Simulation summary

Compound  Case  Theory  Remark  Result
MeNH2 adsorbed on bare TiN(100)  coverage 0.86 per nm², intact  RPA@PBEsol//r2SCAN+rVV10  not checked against measurements  adsorption energy (negative if bound) -0.97 eV
cyclo-C(CHCH2)CHCHCHCHCH adsorbed on Ru(10-15)  -  optB88-vdW//rev-vdW-DF2  the same calculation in rev-vdW-DF2 missed its lab check  adsorption energy (negative if bound) -3.67 eV; formation energy (against CH4(g) and H2(g)) 5.11 eV
H2S adsorbed on a fluorinated α-Al2O3(1-102) surface bearing 8.2 terminal F/nm² and 8.2 bridging F/nm²  adsorbed without dissociation, 0.82/nm²  HSE06-D3//r2SCAN+rVV10  not checked against measurements; the surface is metastable, as it has a lower form; a bond of the surface opens  adsorption energy (negative if bound) -0.42 eV
CO on Si-terminated CoSi2(111) with 16.1 preadsorbed Si atoms per nm²  cell cross-section 1.12 nm^2  rev-vdW-DF2  this method missed its lab check on clean surfaces  adsorption energy (negative if bound) -0.20 eV; change in adsorption energy from the clean surface (positive if weaker) 1.33 eV
CoCp2 adsorbed on bare Cu(111)  coverage 1.14 per nm², intact  vdW-DF2  the same calculation in r2SCAN+rVV10 missed its lab check  adsorption energy (negative if bound) -0.72 eV
benzotriazole adsorbed on hydroxylated monoclinic ZrO2(-111), with 4.5 bridging OH per nm²  adsorbed without dissociation, 0.75/nm²  rev-vdW-DF2//r2SCAN+rVV10  not checked against measurements; at best metastable, as a reacted form is lower in r2SCAN+rVV10; a bond of the surface opens  adsorption energy (negative if bound) -1.34 eV
hydrogen adatom on the clean GaP (110) surface  at an adsorbate coverage of 0.80 per square nanometre  r2SCAN+rVV10  this method missed its lab check; the gap nearly closes, so it's sensitive to the cell and method  adsorption energy (negative if bound) -1.74 eV; adsorption energy (against half a free H2 molecule) 0.59 eV
tricarbonyl(2,3-dimethylbutadiene)ruthenium adsorbed on bare RuAl(110)  adsorbed without dissociation, 1.00/nm²  r2SCAN+rVV10  this method missed its lab check; at best metastable, as a reacted form is lower in r2SCAN+rVV10  adsorption energy (negative if bound) -4.56 eV
NH2 on p(2×1)-O/W(110), 0.5 ML O in threefold hollows  adsorbed without dissociation, 0.88/nm²  r2SCAN+rVV10  not checked against measurements  adsorption energy (negative if bound) -3.69 eV
benzotriazole adsorbed on bare Rh(111)  adsorbed without dissociation, 1.01/nm²  r2SCAN+rVV10  this method missed its lab check  adsorption energy (negative if bound) -3.07 eV
ZrCp(NMe2)3 adsorbed on amorphous HfO2 with 6.7 OH per nm²  adsorbed without dissociation, 0.84/nm²  RPBE-D3//r2SCAN+rVV10  not checked against measurements; one small patch, and a learned potential made the glass; a bond of the surface opens  adsorption energy (negative if bound) -1.36 eV
Br adatom on Al-terminated Al3Ti(110)  -  optB88-vdW//rev-vdW-DF2  the same calculation in rev-vdW-DF2 missed its lab check  adsorption energy (negative if bound) -3.23 eV; formation energy (against HBr(g) and H2(g)) -1.61 eV